Simulation summary

According to TASK, an O vacancy near the interface of amorphous Al2O3 on bixbyite In2O3(001) (5.2 Å into the amorphous Al2O3 from interface 1, at a site bonded to 3 Al) (remark: one site in one model; one charge is only metastable; the defect moves or rebonds away from this site; not converged with the cell's size; the same calculation in HSE06 missed its lab check) has a transition level above valence band of bixbyite In2O3 (+1/0) of 3.69 eV.